DFT results

r²SCAN+rVV10 gives the reaction Si2H6(g) → SiH3* + SiH3* (dissociative adsorption; SiH3 goes to the In atom and SiH3 to the P atom) at two bonded surface atoms (bare In and bare P) on clean InP(111)A-2×2 (1.80 nm² cell) a net Bader charge of the reacting In atom at the saddle point of 0.88 e and a net Bader charge of the reacting P atom at the saddle point of -0.94 e.
r²SCAN+rVV10 predicts that the etch step HF(g) → F (on 1 In) + H (on 1 O) (HF splitting its H-F bond, starting over In and O) on In2O3(111) (bixbyite, Ia-3, fluorinated surface, 10.1 F/nm²) (1.78 nm² cell) (remark: the surface has many forms, and lower ones may exist) has a Bader charge of the reacting In at the TS of 2.06 e, a Bader charge of the reacting O at the TS of -1.27 e, a Bader charge of the reacting F at the TS of -0.73 e and a Bader charge of the reacting H at the TS of 0.69 e.
r²SCAN+rVV10 predicts that the reaction H2O(g) + H* → OH* + H2(g) (exchange with a surface group; the molecule's H atom bonds to the surface group's H atom, and the rest of the molecule stays on the surface) at a surface In atom on otherwise clean InN(10-10) (1.61 nm² cell) has a net Bader charge of the reacting In atom at the saddle point of 1.57 e and a net Bader charge of the reacting O atom at the saddle point of -1.22 e.